First-principles data

CHGNet 0.3.0 (machine-learned potential) gives BaCu3O4 (space group Cmmm) (+1.5% uniaxial strain along [001]) a strain energy of 0.472 meV/atom and a tension-positive uniaxial stress of 0.460 GPa.
SevenNet-l3i5 (machine-learned potential) gives monoclinic Ga2Cs2As2O (space group #12) (shear strain of +2.25% between the [100] and [010] directions) a strain energy of 0.561 meV/atom and a shear component of the stress tensor of 0.286 GPa.
PET-OMAD-S (machine-learned potential) predicts that tetragonal ScLiK2I2Br4 (space group #87) ((110) in-plane biaxial strain of +1.5%) has a strain energy of 1.479 meV/atom and a mean in-plane stress σ∥ (positive = tensile) of 0.495 GPa.
SevenNet-l3i5 (machine-learned potential) predicts that monoclinic AuAsO2 (space group #11) ((001) in-plane biaxial strain of -1.6%) (remark: doubtful: it relaxed to a cell whose proportions differ from the given one's by over 8%) has a strain energy of 1.523 meV/atom and a mean in-plane stress σ∥ (positive = tensile) of -0.891 GPa.
EAM (force field) predicts that tetragonal FeTa5 (space group #123) ((100) in-plane biaxial strain of -1.2%) has a strain energy of 2.521 meV/atom and a mean in-plane stress σ∥ (positive = tensile) of -2.002 GPa.
r2SCAN+SOC gives galena (PbS) (space group Fm-3m) (+0.5% uniaxial strain along [110]) a strain energy of 0.127 meV/atom and a tension-positive uniaxial stress of 0.325 GPa.
GFN1-xTB (tight binding) gives trigonal Ga5InAs6 (space group #157) (+3% axial strain in the [11-20] direction) a strain energy of 5.226 meV/atom and a tension-positive uniaxial stress of 2.330 GPa.
MACE-MPA-0 (machine-learned potential) gives trigonal Ga2AsSb (space group #156) (+2.4% axial strain in the [11-20] direction) a strain energy of 3.164 meV/atom and a tension-positive uniaxial stress of 1.573 GPa.
MACE-MPA-0 (machine-learned potential) predicts that chalcopyrite GaAgTe2 (-2.25% axial strain in the [110] direction) has a strain energy of 2.036 meV/atom and a tension-positive uniaxial stress of -0.914 GPa.
PBEsol gives triclinic Ge3Se4O2 (space group #1) ((010) in-plane biaxial strain of +1.2%) a strain energy of 1.343 meV/atom and a mean in-plane stress σ∥ (positive = tensile) of 0.788 GPa.
r2SCAN+D4 gives tetragonal GaCaSr2N3 (space group #123) (shear strain of +3.6% between the [110] and [001] directions) a strain energy of 2.427 meV/atom and a shear component of the stress tensor of 1.188 GPa.
r2SCAN+D3(BJ)-ATM gives SrCaY2Au4Zn4 (space group C2/m) (+2.4% biaxial strain in the (001) plane) a strain energy of 8.021 meV/atom and a mean in-plane stress σ∥ (positive = tensile) of 2.367 GPa.
r2SCAN predicts that orthorhombic NH4At (space group #44) ((001) in-plane biaxial strain of +2%) has a strain energy of 0.794 meV/atom and a mean in-plane stress σ∥ (positive = tensile) of 0.352 GPa.
PBEsol predicts that orthorhombic HfSrO3 (space group #63) ((001) in-plane biaxial strain of -1%) has a strain energy of 2.492 meV/atom and a mean in-plane stress σ∥ (positive = tensile) of -2.950 GPa.
SevenNet-0 (machine-learned potential) predicts that In3Ga2P4As (space group Imm2) (-1.5% biaxial strain in the (001) plane, other dimensions held) has a strain energy of 4.824 meV/atom and a mean in-plane stress σ∥ (positive = tensile) of -2.170 GPa.
PET-MAD-S 1.6 (machine-learned potential) gives SrPt2Zn3 (space group P6/mmm) (+1.12% shear strain between [11-20] and [1-100]) a strain energy of 0.306 meV/atom and a shear component of the stress tensor of 0.451 GPa.